Simulation summary

HSE06 predicts that the WTi$_2$VC$_4$ (010) surface in #12 (4.5 Å film) has a DOS within ~0.2 eV of E$_F$ of 0.269 states/eV per atom.

PBEsol+SOC predicts that sodium replacing silicon (NaSi) in Mg$_2$SiO$_4$ (magnesium orthosilicate) in #36 (1 in 6) has a total spin moment m$_s$ of the cell of 2.999 μ_B, a max. atomic spin moment m$_s$ of 0.470 μ_B and a largest orbital moment magnitude on any atom of 0.005 μ_B.

SevenNet-l3i5 (machine-learned potential) predicts that Li$_3$AlGa$_2$S$_6$ in #8 has a shear sound speed (polycrystalline) of 2.050 km s⁻¹ and a Θ$_D$ (elastic) of 262.9 K.

MACE-MPA-0+D3(BJ) (machine-learned potential) gives copper replacing palladium (CuPd) (6-fold site) in MgPd$_3$O$_6$ in #65 (1 in 12) a substitutional energy of 0.45 eV.

HSE06 predicts that the (11-20) surface of MgSc2Au4In in R-3m (7.0 Å film) has a vacuum work function of 4.02 eV.

HISS+SOC gives the W$_2$Ga$_2$Al$_7$ (010) surface in #12 (4.1 Å film) a DOS within ~0.2 eV of E$_F$ of 0.750 states/eV per atom.

r2SCAN predicts that the ordered Ge$_{0.2}$Si$_{0.8}$ (001) surface in #141 (20.5 Å film, hydrogen-capped) has a valence band maximum below the vacuum level of 4.87 eV.

rev-vdW-DF2 gives iodine replacing tellurium (ITe) (next to 1 Nb and 2 W) in NbW$_2$MoTe$_8$ in #25 (1 in 16) a substitutional energy of -0.31 eV.

r2SCAN predicts that Mn$_4$C in #221 has a DOS within ~0.4 eV of E$_F$ of 0.756 states/eV per atom, a spin polarisation in the vicinity of the Fermi level of -28.68 % and a max. atomic spin moment m$_s$ of 3.930 μ_B.

HSE06 gives neutral interstitial oxygen (O$_{i}$) in La$_5$Ru$_2$Sn in #69 (32-atom cell) a DOS within ~0.4 eV of E$_F$ of 0.663 states/eV per atom.

PBEsol gives epsilon1-copper germanide a volume per atom of 12.2 Å³ per atom.

r²SCAN+rVV10 predicts that a nanosheet of VMoNbS$_6$ has a CBM depth below vacuum of 5.96 eV.

r²SCAN+SOC predicts that tantalum replacing germanium (TaGe) in A15 Mo$_3$Ge (1 in 8) (remark: doubtful: it includes the strain energy of another functional's geometry) has a substitutional energy of 0.94 eV.

r²SCAN+D3(BJ)-ATM predicts that a neutral O interstitial in Ti10Si7 in P-31m (34-atom cell) has a DOS within ~0.4 eV of E$_F$ of 0.570 states/eV per atom.

SevenNet-0 (machine-learned potential) predicts that palladium replacing copper (PdCu) in CuCNS in #186 (1 in 8) has a substitutional energy of 0.37 eV.

LDA predicts that the (001) surface of MnAsSe in P21/c (5.3 Å film) has a net spin moment of 0.52 μB per atom.

r2SCAN predicts that a film, in (0001) orientation, of Ir$_4$Co (about 11 Å thick ({111} on the underlying cubic axes), with Rh for the outermost Ir) has a calculated electronic band gap of 0.00 eV.

r²SCAN+rVV10 predicts that the Zr$_2$CrN$_3$ (010) surface in #71 (9.0 Å film) has a net spin moment of 0.45 μB per atom.

PBEsol predicts that Li$_3$NbO$_4$ (lithium orthoniobate) in #31 has a Θ$_D$ (elastic) of 420.0 K.

PBEsol predicts that montebrasite (LiHAlPO5) has a calculated largest gap near E$_F$ of 5.838 eV and a calculated gap between the highest occupied and lowest unoccupied levels of 5.838 eV.

WC gives Ag3Cu4 in R-3m (remark: doubtful: it includes the strain energy of another functional's geometry) an E$_{form}$ of 0.12 eV/atom.

optB86b-vdW gives indium replacing silicon (InSi) in Y$_2$Cu$_3$Si in #25 (1 in 4) a DOS within ~0.4 eV of E$_F$ of 0.604 states/eV per atom.

r²SCAN+rVV10 gives a neutral platinum-site vacancy (VPt) (next to 8 Mg and 4 Pt) in Mg$_6$Pt$_5$Au in #10 (24-atom cell, from the pure elements) (remark: doubtful: it includes the strain energy of another functional's geometry) a defect formation energy of 2.22 eV.

PBE0 predicts that V$_3$GaO$_8$ in #8 (remark: doubtful) has a calculated largest gap near E$_F$ of 1.454 eV and a calculated gap between the highest occupied and lowest unoccupied levels of 1.454 eV.

MS0 predicts that magnesium replacing indium (MgIn) in ordered In$_{0.25}$Ga$_{0.75}$ in #99 (1 in 8) (remark: doubtful) has a DOS within ~0.4 eV of E$_F$ of 0.373 states/eV per atom.

r2SCAN gives a neutral silicon-site vacancy (VSi) in Li$_4$Sr$_3$Si$_2$N$_6$ in #12 (45-atom cell) (remark: doubtful: the moment doesn't fit the electron count, so bands are partly filled on this k-mesh) a total spin moment m$_s$ of the cell of 3.696 μ_B and a max. atomic spin moment m$_s$ of 0.744 μ_B.

r2SCAN gives the (11$\bar{2}$0) surface of BaPbF$_6$ (barium hexafluoroplumbate) in #148 (7.4 Å film) a mean nearest-neighbour (NN) spacing of 2.160 Å, a slab thickness d between the centres of the outermost atoms of 6.809 Å and a shortest nearest-neighbor distance of 2.059 Å.

rVV10 predicts that a sheet of In2Ga4Te3S3 in Cm (2 layers) (remark: doubtful) has a CBM depth below vacuum of 5.01 eV.

r2SCAN gives ordered Mg$_{0.5}$Cd$_{0.25}$Zn$_{0.25}$Te in #160 a calculated lowest direct bandgap of 1.672 eV.

HISS gives a neutral gallium-site vacancy (VGa) in Co$_2$Ga$_2$Sn in #164 (30-atom cell) a DOS within ~0.4 eV of E$_F$ of 0.173 states/eV per atom and a spin polarisation in the vicinity of the Fermi level of 7.63 %.

r2SCAN predicts that Y$_2$PTe in #194 has a DOS within ~0.2 eV of E$_F$ of 0.425 states/eV per atom.

r²SCAN+rVV10 predicts that potassium replacing cesium (KCs) (site 3 of 4) in Cs$_2$PbO$_2$ in #2 (1 in 16) has a substitutional energy of 0.16 eV.